First-principles data

O replacing one S atom in isolated 1L puckered SnS by dielectric-dependent range-separated hybrid r2SCAN (remark: the defect holds the carrier little better than the perfect sheet does; the same atoms are lower as another defect; one charge is never the lowest in HSE06 (negative U); such values missed their lab check) → (-/2-) double acceptor level above the valence band 2.64 eV, (-/2-) double acceptor level below the conduction band 0.44 eV, (-1/-2) charge transition level relative to the vacuum level -3.03 eV
B2 ruthenium monosilicide, r2SCAN structure by r2SCAN + Boltzmann transport with a constant relaxation time (remark: this method missed its lab check on Hall coefficients for a constant mean free path; the mean Hall coefficient's sign depends on the scattering that is assumed) → ordinary Hall effect (OHE) coefficient at 295 K (weak field, negative for electrons) -1.28 ×10⁻¹⁰ m³/C
SiO₂ (amorphous, 4.1 surface F per nm²), Cl atom (bonded to Si of the surface) of reacted MoOCl4 (split into Cl3MoO (on O) and Cl (on Si)), coverage 0.69 per nm² by r2SCAN ΔSCF on r2SCAN+rVV10 geometries (remark: its lab check passed, but had no case like this; one small patch, and a learned potential made the glass; the surface is metastable, as it has a lower form; other products may be lower) → binding energy E_b of the chlorine 2p3/2 level with respect to the vacuum level of the surface without adsorbates (calibrated to one measured line) 206.06 eV
near-interfacial V_O in an amorphous HfO₂/Al₂O₃ bilayer, both layers amorphous, 4.2 Å into the amorphous Al2O3 from interface 2, at a site bonded to 3 Al by HISS (remark: one site in one model; a nearby site is lower; a lower state of another sort isn't counted; a lower structure may be missing; the same calculation in HSE06 missed its lab check) → (+2/0) charge transition level above the a-HfO₂ VBM 4.38 eV
AlH2Cp adsorbed on Al/Rh-terminated RhAl(110) by detailed balance with unit sticking on rev-vdW-DF2 (remark: this method missed its lab check on binding energies; some starts fell apart, so it may be short-lived) → log₁₀ of the desorption rate coefficient in s⁻¹ at 200 °C -16.0, log₁₀ of the desorption rate coefficient in s⁻¹ at 300 °C -9.9, log₁₀ of the desorption rate coefficient in s⁻¹ at 400 °C -5.6
the reaction CH3CH2C(O)CHCHCHC* + O* → CH3CH2C(O)CHCCHC* + OH* on Ru(0001) by r2SCAN+rVV10//rev-vdW-DF2 (remark: the same calculation in rev-vdW-DF2 missed its lab check) → activation energy relative to the separately adsorbed reactants 1.62 eV
hydroxylated α-Al₂O₃(0001) surface with 15.3 bridging OH groups per nm², band of the skeletal bend at C bonded to three C and Hf (mixed with the skeletal bend at CH bonded to two C and Hf; one mode per cell) at the reacting site after the step O-H* + Hf(MeCp)2Me(OMe) → O-Hf(MeCp)2(OMe)* + CH4, 1.4 nm² cell by r2SCAN+rVV10 (remark: such values missed their lab check in r2SCAN+rVV10; the product may have lower forms) → wave number (harmonic) 628 1/cm, harmonic wavenumber with deuterium substituted for hydrogen 557 1/cm
Au cluster of 3 atoms on θ-TaN(0001) with the next N layer fully replaced by NH, lowest heaped or upright form by GGA-PBEsol (remark: an idealized termination) → d_min(Au-Au) in the cluster 2.56 Å, distance to the nearest surface N atom 2.10 Å, Bader charge transfer from the cluster to the support (positive when the cluster loses electrons) -0.19 e, total Hirshfeld spin moment of the cluster 0.0 μB, adhesion energy from a single-point free-cluster reference at the supported geometry (positive if bound) 1.79 eV
(1̄11) face of β-ZrF₄, reaction Zr* + 4 F* + 2 SiCl4(g) → Zr vacancy + ZrF2Cl2(g) + 2 SiFCl3(g) at a top Zr atom (originally bonded to 6 F), 1.80 nm² cell by rev-vdW-DF2//r2SCAN+rVV10 (remark: r2SCAN+rVV10 missed its lab check on which materials etch) → overall reaction energy per removed atom 1.52 eV
a-WO₃ with 4.1 OH/nm² (W native oxide model), reaction O-H* + Ru(EtCp)2 → O-Ru(EtCp)* + EtCpH (Ru(EtCp)2 = bis(ethylcyclopentadienyl)ruthenium) at a full inhibitor layer of trimethoxy(propyl)silane (bound by Si(nPr)(OMe)3 + H* → SiC5H13O2* + CH4O; 2.0 per nm²), less one molecule per cell,, 1.46 nm² cell by HSE06-D3(BJ)//r2SCAN+rVV10 (remark: not checked against measurements; from a constrained structure, not a true saddle; one patch of a glass that a learned potential made) → transition-state energy relative to the separated reactants -0.01 eV, reaction barrier from the adsorbed state 1.16 eV, increase in TS energy caused by the inhibitor, relative to the uninhibited surface, each at its best site 0.12 eV
amorphous InGaZnO_x (In/Ga/Zn molar ratio 2/1/1), O atom (bonded to 3 In; to 4 In without the defect; 2.84 Å from the defect) at an O vacancy holding one H (charge +1; as H on metal; the missing O was bonded to 3 In and 1 Ga; nearest metals In at 2.0 Å, Ga at 2.0 Å, In at 2.7 Å, In at 3.3 Å and Ga at 3.6 Å) by r²SCAN (remark: not checked against measurements; a learned potential made the glass; without the cell's charged background, about 0.2 eV higher per unit of positive charge; with the core hole its sign may differ) → initial-state oxygen 1s core-electron binding energy minus its mean value in the film without defects -0.06 eV, initial-state O 1s core-level binding energy shift relative to the same atom in the defect-free structure -0.43 eV
amorphous Si3N4 with 4.3 NH2 and 4.3 NH per nm², 1,3-dimethylimidazol-2-ylidene adsorbed, 1.16 nm² cell by ωB97M-V//r2SCAN+rVV10 (remark: not checked against measurements; one patch of a glass that a learned potential made; the slab has a lower form) → energy of molecular adsorption, with negative values meaning bound -1.01 eV